Ti2Ru7 (space group Fmmm), +1% uniaxial strain along [001] | r²SCAN | distance from Ti to its farthest first-shell neighbor: 3.216 Å | ⟨ε_⊥⟩: -0.336 %
Hf₂ZrTiO₈ (space group C2/m), +1% biaxial strain in the (001) plane | HSE | distance from Ti to its farthest first-shell neighbor: 2.005 Å | lattice strain Δd/d_0 of the (001) planes: -1.244 %
ZrTiN₂ (space group C2), -3% biaxial strain in the (010) plane | r²SCAN | distance from Ti to its farthest first-shell neighbor: 2.269 Å | lattice strain Δd/d_0 of the (010) planes: 2.147 %
Hf₂ZrTiSe₈ (space group P2), -0.8% biaxial strain in the (100) plane | r²SCAN+D3(BJ) | distance from Ti to its farthest first-shell neighbor: 2.588 Å | lattice strain Δd/d_0 of the (100) planes: 0.373 %